{"compound": "In-Ga-Zn oxide (amorphous, 4:1:1 metal atomic ratio)", "system": "O atom (bonded to 4 In; 3.46 Å from the defect) at interstitial H (charge -1; as a hydroxyl; nearest metals Zn at 2.4 Å, In at 2.5 Å, Zn at 2.7 Å, In at 2.8 Å and In at 3.0 Å)", "method": "r²SCAN", "remark": "not checked against measurements; a learned potential made the glass; it may ionize in a larger cell; metals trap two of the electrons, and in HSE06 such forms are almost never as stable as charge +1; without the cell's charged background, about 0.2 eV higher per unit of positive charge; with the core hole its sign may differ", "initial-state O 1s binding energy relative to the average for oxygen in the defect-free film [eV]": -0.24, "change in the atom's initial-state O 1s binding energy on introducing the defect [eV]": 0.01}
{"compound": "amorphous In-Ga oxide (In:Ga = 1:5)", "system": "O atom (bonded to 1 In and 2 Ga; 2.78 Å from the defect) at an O vacancy (charge +2; the missing O was bonded to 3 Ga; nearest metals Ga at 1.4 Å, Ga at 2.2 Å, Ga at 2.4 Å, Ga at 3.4 Å and Ga at 3.5 Å)", "method": "r²SCAN", "remark": "not checked against measurements; a learned potential made the glass; the structure isn't a minimum in HSE06; includes a lasting rearrangement of the glass; without the cell's charged background, about 0.2 eV higher per unit of positive charge; with the core hole its sign may differ", "initial-state O 1s binding energy relative to the average for oxygen in the defect-free film [eV]": -0.24, "change in the atom's initial-state O 1s binding energy on introducing the defect [eV]": 0.39}
{"compound": "amorphous GaZnO_x (Ga/Zn = 1/1)", "system": "O atom (bonded to 2 Ga and 1 Zn; 3.49 Å from the defect) at interstitial H (charge +1; as a hydroxyl; nearest metals Ga at 2.4 Å, Ga at 2.5 Å, Zn at 2.8 Å, Zn at 2.8 Å and Ga at 3.0 Å)", "method": "r²SCAN", "remark": "not checked against measurements; a learned potential made the glass; without the cell's charged background, about 0.2 eV higher per unit of positive charge; with the core hole its sign may differ", "initial-state O 1s binding energy relative to the average for oxygen in the defect-free film [eV]": 0.01, "change in the atom's initial-state O 1s binding energy on introducing the defect [eV]": 0.12}
{"compound": "In-Ga-Zn oxide (amorphous, 1:1:2 metal atomic ratio)", "system": "O atom (bonded to 1 Ga and 2 Zn; 3.40 Å from the defect) at interstitial H (charge -1; as H on metal; nearest metals Zn at 1.6 Å, Ga at 1.8 Å, Zn at 2.9 Å, Ga at 3.0 Å and Ga at 3.3 Å)", "method": "r²SCAN", "remark": "not checked against measurements; a learned potential made the glass; usually not the lowest form at this charge; includes a lasting rearrangement of the glass; without the cell's charged background, about 0.2 eV higher per unit of positive charge; with the core hole its sign may differ", "initial-state O 1s binding energy relative to the average for oxygen in the defect-free film [eV]": -0.32, "change in the atom's initial-state O 1s binding energy on introducing the defect [eV]": -0.05}
{"compound": "In-Ga-Zn oxide (amorphous, 5:1:6 metal atomic ratio)", "system": "O atom (bonded to 2 In and 2 Zn; 3.27 Å from the defect) at an O vacancy holding two H (charge +2; as one H on metal and a hydroxyl; the missing O was bonded to 4 Zn; nearest metals Zn at 1.9 Å, Zn at 1.9 Å, Zn at 2.0 Å, Zn at 2.0 Å and Ga at 3.6 Å)", "method": "r²SCAN", "remark": "not checked against measurements; a learned potential made the glass; without the cell's charged background, about 0.2 eV higher per unit of positive charge; with the core hole its sign may differ", "initial-state O 1s binding energy relative to the average for oxygen in the defect-free film [eV]": -0.12, "change in the atom's initial-state O 1s binding energy on introducing the defect [eV]": 0.00}
{"compound": "amorphous InZnO_x (In/Zn = 1/3)", "system": "O atom (bonded to 1 In and 3 Zn; 3.68 Å from the defect) at interstitial H (charge +1; as a hydroxyl; nearest metals Zn at 2.3 Å, Zn at 2.5 Å, In at 2.6 Å, In at 2.9 Å and Zn at 2.9 Å)", "method": "r²SCAN", "remark": "not checked against measurements; a learned potential made the glass; includes a lasting rearrangement of the glass; without the cell's charged background, about 0.2 eV higher per unit of positive charge; with the core hole its sign may differ", "initial-state O 1s binding energy relative to the average for oxygen in the defect-free film [eV]": 0.15, "change in the atom's initial-state O 1s binding energy on introducing the defect [eV]": 0.18}
{"compound": "amorphous GaZnO_x (Ga/Zn = 1/5)", "system": "O atom (bonded to 4 Zn; 2.82 Å from the defect) at an O vacancy holding one H (charge +1; as H on metal; the missing O was bonded to 1 Ga and 2 Zn; nearest metals Ga at 1.7 Å, Zn at 1.9 Å, Zn at 2.1 Å, Ga at 3.2 Å and Zn at 3.2 Å)", "method": "r²SCAN", "remark": "not checked against measurements; a learned potential made the glass; without the cell's charged background, about 0.2 eV higher per unit of positive charge; with the core hole its sign may differ", "initial-state O 1s binding energy relative to the average for oxygen in the defect-free film [eV]": 0.25, "change in the atom's initial-state O 1s binding energy on introducing the defect [eV]": 0.36}
{"compound": "amorphous GaZnO_x (Ga/Zn = 2/1)", "system": "O atom (neighbours Ga at 1.97 Å (which has 4 O), Zn at 1.97 Å (4 O), Zn at 2.10 Å (4 O), Zn at 2.11 Å (4 O); 3.89 Å from the defect) at an O vacancy (charge 0; the missing O was bonded to 3 Ga; nearest metals Ga at 1.6 Å, Ga at 1.7 Å, Zn at 3.4 Å, Zn at 3.4 Å and Ga at 3.5 Å)", "method": "r²SCAN", "remark": "not checked against measurements; a learned potential made the glass; includes a lasting rearrangement of the glass; with the core hole its sign may differ", "initial-state O 1s binding energy relative to the average for oxygen in the defect-free film [eV]": 0.73, "change in the atom's initial-state O 1s binding energy on introducing the defect [eV]": 0.85}
{"compound": "amorphous In-Ga-Zn oxide (In:Ga:Zn = 3:2:1)", "system": "O atom (bonded to 1 In and 2 Ga; 2.81 Å from the defect) at an O vacancy holding one H (charge +1; as H on metal; the missing O was bonded to 2 In and 1 Ga; nearest metals In at 1.9 Å, In at 2.1 Å, Ga at 2.7 Å, Ga at 3.1 Å and Ga at 3.4 Å)", "method": "r²SCAN", "remark": "not checked against measurements; a learned potential made the glass; without the cell's charged background, about 0.2 eV higher per unit of positive charge; with the core hole its sign may differ", "initial-state O 1s binding energy relative to the average for oxygen in the defect-free film [eV]": 0.55, "change in the atom's initial-state O 1s binding energy on introducing the defect [eV]": 0.02}
{"compound": "In-Ga-Zn oxide (amorphous, 2:1:3 metal atomic ratio)", "system": "O atom (bonded to 2 In and 1 Ga; 3.73 Å from the defect) at interstitial H (charge +1; as a hydroxyl; nearest metals Zn at 2.3 Å, Ga at 2.5 Å, Ga at 2.6 Å, In at 2.6 Å and In at 2.9 Å)", "method": "r²SCAN", "remark": "not checked against measurements; a learned potential made the glass; without the cell's charged background, about 0.2 eV higher per unit of positive charge; with the core hole its sign may differ", "initial-state O 1s binding energy relative to the average for oxygen in the defect-free film [eV]": -0.02, "change in the atom's initial-state O 1s binding energy on introducing the defect [eV]": 0.13}
{"compound": "amorphous InZnO_x (In/Zn = 5/1)", "system": "O atom (bonded to 4 In; 3.19 Å from the defect) at interstitial H (charge +1; as a hydroxyl; nearest metals In at 2.7 Å, Zn at 2.7 Å, In at 2.8 Å, In at 2.9 Å and In at 3.2 Å)", "method": "r²SCAN", "remark": "not checked against measurements; a learned potential made the glass; includes a lasting rearrangement of the glass; without the cell's charged background, about 0.2 eV higher per unit of positive charge; with the core hole its sign may differ", "initial-state O 1s binding energy relative to the average for oxygen in the defect-free film [eV]": 0.39, "change in the atom's initial-state O 1s binding energy on introducing the defect [eV]": -0.05}
{"compound": "amorphous InZnO_x (In/Zn = 1/2)", "system": "O atom (bonded to 2 In and 2 Zn; 3.29 Å from the defect) at interstitial H (charge +1; as a hydroxyl; nearest metals Zn at 2.4 Å, Zn at 2.5 Å, In at 2.7 Å, In at 2.7 Å and Zn at 3.0 Å)", "method": "r²SCAN", "remark": "not checked against measurements; a learned potential made the glass; without the cell's charged background, about 0.2 eV higher per unit of positive charge; with the core hole its sign may differ", "initial-state O 1s binding energy relative to the average for oxygen in the defect-free film [eV]": -0.06, "change in the atom's initial-state O 1s binding energy on introducing the defect [eV]": -0.14}
{"compound": "In-Ga-Zn oxide (amorphous, 3:1:2 metal atomic ratio)", "system": "O atom (bonded to 2 In and 2 Zn; 3.23 Å from the defect) at interstitial H (charge +1; as a hydroxyl; nearest metals In at 2.4 Å, In at 2.4 Å, Ga at 2.4 Å, Zn at 2.6 Å and Zn at 3.2 Å)", "method": "r²SCAN", "remark": "not checked against measurements; a learned potential made the glass; without the cell's charged background, about 0.2 eV higher per unit of positive charge; with the core hole its sign may differ", "initial-state O 1s binding energy relative to the average for oxygen in the defect-free film [eV]": 0.03, "change in the atom's initial-state O 1s binding energy on introducing the defect [eV]": 0.34}
{"compound": "In-Ga-Zn oxide (amorphous, 1:3:6 metal atomic ratio)", "system": "O atom (bonded to 2 Ga and 1 Zn; 2.42 Å from the defect) at interstitial H (charge -1; as H on metal; nearest metals Ga at 1.6 Å, Ga at 2.0 Å, Ga at 2.9 Å, In at 3.0 Å and Zn at 3.3 Å)", "method": "r²SCAN", "remark": "not checked against measurements; a learned potential made the glass; usually not the lowest form at this charge; without the cell's charged background, about 0.2 eV higher per unit of positive charge; with the core hole its sign may differ", "initial-state O 1s binding energy relative to the average for oxygen in the defect-free film [eV]": 0.05, "change in the atom's initial-state O 1s binding energy on introducing the defect [eV]": -0.02}
{"compound": "a-In2O3", "system": "O atom (bonded to 4 In; 3.02 Å from the defect) at an O vacancy (charge 0; the missing O was bonded to 3 In; nearest metals In at 1.8 Å, In at 2.0 Å, In at 2.6 Å, In at 3.5 Å and In at 3.8 Å)", "method": "r²SCAN", "remark": "not checked against measurements; a learned potential made the glass; the structure isn't a minimum in HSE06; with the core hole its sign may differ", "initial-state O 1s binding energy relative to the average for oxygen in the defect-free film [eV]": 0.29, "change in the atom's initial-state O 1s binding energy on introducing the defect [eV]": 0.19}
{"compound": "amorphous InGaO_x (In/Ga = 2/1)", "system": "O atom (bonded to 3 In; 2.59 Å from the defect) at an O vacancy with one H 4.1 Å away (charge -1; as H on metal; the missing O was bonded to 1 In and 2 Ga; the metals nearest to the vacant site are In at 1.6 Å, In at 1.6 Å, In at 2.9 Å, In at 3.2 Å and Ga at 3.5 Å)", "method": "r²SCAN", "remark": "not checked against measurements; a learned potential made the glass; metals trap two of the electrons, and in HSE06 such forms are almost never as stable as charge +1; without the cell's charged background, about 0.2 eV higher per unit of positive charge; with the core hole its sign may differ", "initial-state O 1s binding energy relative to the average for oxygen in the defect-free film [eV]": -0.84, "change in the atom's initial-state O 1s binding energy on introducing the defect [eV]": -0.26}
{"compound": "amorphous InGaO_x (In/Ga = 1/1)", "system": "O atom (neighbours Ga at 1.89 Å (which has 4 O), Ga at 1.92 Å (4 O), Ga at 1.97 Å (5 O); 2.43 Å from the defect) at an O vacancy holding one H (charge +1; as H on metal; the missing O was bonded to 3 Ga; nearest metals Ga at 1.7 Å, Ga at 2.0 Å, Ga at 2.3 Å, Ga at 3.3 Å and In at 3.5 Å)", "method": "r²SCAN", "remark": "not checked against measurements; a learned potential made the glass; without the cell's charged background, about 0.2 eV higher per unit of positive charge; with the core hole its sign may differ", "initial-state O 1s binding energy relative to the average for oxygen in the defect-free film [eV]": 0.95, "change in the atom's initial-state O 1s binding energy on introducing the defect [eV]": 0.61}
{"compound": "amorphous In-Zn oxide (In:Zn = 2:1)", "system": "O atom (of a hydroxyl; neighbours In at 2.21 Å (which has 6 O), In at 2.23 Å (5 O); H at 0.986 Å; 0.99 Å from the defect) at an O vacancy holding two H (charge +2; as one H on metal and a hydroxyl; the missing O was bonded to 4 In; nearest metals In at 1.9 Å, In at 2.0 Å, In at 2.4 Å, In at 2.6 Å and In at 3.3 Å)", "method": "r²SCAN", "remark": "not checked against measurements; a learned potential made the glass; includes a lasting rearrangement of the glass; without the cell's charged background, about 0.2 eV higher per unit of positive charge; with the core hole its sign may differ", "initial-state O 1s binding energy relative to the average for oxygen in the defect-free film [eV]": 0.67, "change in the atom's initial-state O 1s binding energy on introducing the defect [eV]": 1.37}
{"compound": "amorphous GaZnO_x (Ga/Zn = 5/1)", "system": "O atom (bonded to 3 Ga; 3.33 Å from the defect) at interstitial H (charge -1; as a hydroxyl; nearest metals Ga at 2.4 Å, Ga at 2.5 Å, Ga at 2.5 Å, Ga at 2.6 Å and Zn at 2.6 Å)", "method": "r²SCAN", "remark": "not checked against measurements; a learned potential made the glass; metals trap two of the electrons; includes a lasting rearrangement of the glass; without the cell's charged background, about 0.2 eV higher per unit of positive charge; with the core hole its sign may differ", "initial-state O 1s binding energy relative to the average for oxygen in the defect-free film [eV]": 0.20, "change in the atom's initial-state O 1s binding energy on introducing the defect [eV]": -0.04}
{"compound": "In-Ga-Zn oxide (amorphous, 1:3:2 metal atomic ratio)", "system": "O atom (bonded to 4 Zn; 3.44 Å from the defect) at an O vacancy (charge 0; the missing O was bonded to 1 In, 2 Ga and 1 Zn; nearest metals In at 1.6 Å, Ga at 2.0 Å, Zn at 2.1 Å, Ga at 2.2 Å and Zn at 3.6 Å)", "method": "r²SCAN", "remark": "not checked against measurements; a learned potential made the glass; with the core hole its sign may differ", "initial-state O 1s binding energy relative to the average for oxygen in the defect-free film [eV]": -0.29, "change in the atom's initial-state O 1s binding energy on introducing the defect [eV]": -0.02}
{"compound": "a-InGaZnO4 at a low density of 5.24 g/cm³", "system": "O atom (bonded to 1 In and 2 Ga; 2.88 Å from the defect) at an O vacancy with one H 2.3 Å away (charge +1; as H on metal; the missing O was bonded to 1 In, 1 Ga and 1 Zn; the metals nearest to the vacant site are In at 2.1 Å, Zn at 2.4 Å, Ga at 3.3 Å, In at 3.5 Å and Zn at 3.7 Å)", "method": "r²SCAN", "remark": "not checked against measurements; a learned potential made the glass; includes a lasting rearrangement of the glass; without the cell's charged background, about 0.2 eV higher per unit of positive charge; with the core hole its sign may differ", "initial-state O 1s binding energy relative to the average for oxygen in the defect-free film [eV]": 0.44, "change in the atom's initial-state O 1s binding energy on introducing the defect [eV]": 0.27}
{"compound": "In-Ga-Zn oxide (amorphous, 1:1:4 metal atomic ratio)", "system": "O atom (bonded to 2 In and 2 Zn; 3.44 Å from the defect) at an O vacancy (charge 0; the missing O was bonded to 2 In and 2 Zn; nearest metals In at 1.5 Å, Zn at 1.8 Å, Zn at 2.2 Å, Ga at 3.0 Å and In at 3.1 Å)", "method": "r²SCAN", "remark": "not checked against measurements; a learned potential made the glass; with the core hole its sign may differ", "initial-state O 1s binding energy relative to the average for oxygen in the defect-free film [eV]": -0.37, "change in the atom's initial-state O 1s binding energy on introducing the defect [eV]": -0.03}
{"compound": "amorphous In-Ga-Zn oxide (In:Ga:Zn = 5:1:3)", "system": "O atom (neighbours Ga at 1.79 Å (which has 4 O), Zn at 1.94 Å (4 O), In at 2.23 Å (4 O); 3.48 Å from the defect) at an O vacancy holding one H (charge -1; as H on metal; the missing O was bonded to 2 In, 1 Ga and 1 Zn; nearest metals Ga at 1.8 Å, In at 2.1 Å, In at 2.2 Å, Zn at 2.2 Å and In at 3.5 Å)", "method": "r²SCAN", "remark": "not checked against measurements; a learned potential made the glass; it may ionize in a larger cell; metals trap two of the electrons, and in HSE06 such forms are almost never as stable as charge +1; without the cell's charged background, about 0.2 eV higher per unit of positive charge; with the core hole its sign may differ", "initial-state O 1s binding energy relative to the average for oxygen in the defect-free film [eV]": -0.39, "change in the atom's initial-state O 1s binding energy on introducing the defect [eV]": -0.41}
{"compound": "amorphous In-Ga-Zn oxide (In:Ga:Zn = 2:1:2)", "system": "O atom (bonded to 2 In and 2 Zn; 3.05 Å from the defect) at an O vacancy with one H 2.2 Å away (charge -1; as H on metal; the missing O was bonded to 3 In and 1 Ga; the metals nearest to the vacant site are Ga at 1.6 Å, In at 2.2 Å, In at 2.5 Å, In at 2.5 Å and Ga at 3.4 Å)", "method": "r²SCAN", "remark": "not checked against measurements; a learned potential made the glass; it may ionize in a larger cell; metals trap two of the electrons, and in HSE06 such forms are almost never as stable as charge +1; without the cell's charged background, about 0.2 eV higher per unit of positive charge; with the core hole its sign may differ", "initial-state O 1s binding energy relative to the average for oxygen in the defect-free film [eV]": -0.17, "change in the atom's initial-state O 1s binding energy on introducing the defect [eV]": -0.33}
{"compound": "In-Ga-Zn oxide (amorphous, 1:2:1 metal atomic ratio)", "system": "O atom (bonded to 1 In and 2 Ga; 2.45 Å from the defect) at an O vacancy (charge 0; the missing O was bonded to 1 In and 2 Ga; nearest metals Ga at 1.6 Å, In at 1.9 Å, Ga at 2.4 Å, Zn at 2.8 Å and In at 3.6 Å)", "method": "r²SCAN", "remark": "not checked against measurements; a learned potential made the glass; with the core hole its sign may differ", "initial-state O 1s binding energy relative to the average for oxygen in the defect-free film [eV]": 0.57, "change in the atom's initial-state O 1s binding energy on introducing the defect [eV]": 0.48}
{"compound": "amorphous InGaO_x (In/Ga = 3/1)", "system": "O atom (bonded to 2 In and 1 Ga; 4.00 Å from the defect) at interstitial H (charge +1; as a hydroxyl; nearest metals Ga at 2.4 Å, In at 2.6 Å, In at 2.7 Å, In at 2.9 Å and In at 3.1 Å)", "method": "r²SCAN", "remark": "not checked against measurements; a learned potential made the glass; without the cell's charged background, about 0.2 eV higher per unit of positive charge; with the core hole its sign may differ", "initial-state O 1s binding energy relative to the average for oxygen in the defect-free film [eV]": -0.32, "change in the atom's initial-state O 1s binding energy on introducing the defect [eV]": -0.01}
{"compound": "amorphous InGaO_x (In/Ga = 1/2)", "system": "O atom (bonded to 1 In and 2 Ga; 3.30 Å from the defect) at an O vacancy (charge +2; the missing O was bonded to 1 In and 2 Ga; nearest metals Ga at 2.1 Å, Ga at 2.4 Å, Ga at 2.8 Å, In at 3.2 Å and Ga at 3.4 Å)", "method": "r²SCAN", "remark": "not checked against measurements; a learned potential made the glass; includes a lasting rearrangement of the glass; without the cell's charged background, about 0.2 eV higher per unit of positive charge; with the core hole its sign may differ", "initial-state O 1s binding energy relative to the average for oxygen in the defect-free film [eV]": 0.30, "change in the atom's initial-state O 1s binding energy on introducing the defect [eV]": 0.04}
{"compound": "amorphous In-Ga-Zn oxide (In:Ga:Zn = 2:3:1)", "system": "O atom (bonded to 1 In, 1 Ga and 1 Zn; 3.75 Å from the defect) at an O vacancy holding two H (charge +2; as one H on metal and a hydroxyl; the missing O was bonded to 1 In and 2 Ga; nearest metals Ga at 1.9 Å, In at 2.1 Å, Ga at 2.5 Å, In at 3.1 Å and Ga at 3.5 Å)", "method": "r²SCAN", "remark": "not checked against measurements; a learned potential made the glass; without the cell's charged background, about 0.2 eV higher per unit of positive charge; with the core hole its sign may differ", "initial-state O 1s binding energy relative to the average for oxygen in the defect-free film [eV]": -0.09, "change in the atom's initial-state O 1s binding energy on introducing the defect [eV]": 0.15}
{"compound": "amorphous In-Ga-Zn oxide (In:Ga:Zn = 2:1:1)", "system": "O atom (neighbours Ga at 1.87 Å (which has 4 O), In at 2.14 Å (6 O), In at 2.24 Å (5 O), In at 2.32 Å (4 O); 2.65 Å from the defect) at an O vacancy with one H 2.9 Å away (charge -1; as H on metal; the missing O was bonded to 2 In, 1 Ga and 1 Zn; the metals nearest to the vacant site are Ga at 1.6 Å, In at 1.9 Å, Zn at 2.3 Å, In at 2.3 Å and Zn at 3.0 Å)", "method": "r²SCAN", "remark": "not checked against measurements; a learned potential made the glass; it may ionize in a larger cell; metals trap two of the electrons, and in HSE06 such forms are almost never as stable as charge +1; without the cell's charged background, about 0.2 eV higher per unit of positive charge; with the core hole its sign may differ", "initial-state O 1s binding energy relative to the average for oxygen in the defect-free film [eV]": -0.10, "change in the atom's initial-state O 1s binding energy on introducing the defect [eV]": -0.50}
{"compound": "amorphous InZnO_x (In/Zn = 1/5)", "system": "O atom (bonded to 1 In and 3 Zn; 2.22 Å from the defect) at an O vacancy (charge 0; the missing O was bonded to 4 Zn; nearest metals Zn at 1.6 Å, Zn at 1.7 Å, Zn at 1.8 Å, Zn at 2.0 Å and Zn at 3.4 Å)", "method": "r²SCAN", "remark": "not checked against measurements; a learned potential made the glass; with the core hole its sign may differ", "initial-state O 1s binding energy relative to the average for oxygen in the defect-free film [eV]": 0.03, "change in the atom's initial-state O 1s binding energy on introducing the defect [eV]": 0.20}
{"compound": "amorphous In-Zn oxide (In:Zn = 1:1)", "system": "O atom (bonded to 1 In and 3 Zn; 2.94 Å from the defect) at an O vacancy with one H 4.1 Å away (charge -1; as H on metal; the missing O was bonded to 2 In and 2 Zn; the metals nearest to the vacant site are Zn at 1.6 Å, In at 1.8 Å, In at 2.5 Å, In at 3.1 Å and Zn at 3.3 Å)", "method": "r²SCAN", "remark": "not checked against measurements; a learned potential made the glass; metals trap two of the electrons, and in HSE06 such forms are almost never as stable as charge +1; without the cell's charged background, about 0.2 eV higher per unit of positive charge; with the core hole its sign may differ", "initial-state O 1s binding energy relative to the average for oxygen in the defect-free film [eV]": 0.38, "change in the atom's initial-state O 1s binding energy on introducing the defect [eV]": 0.05}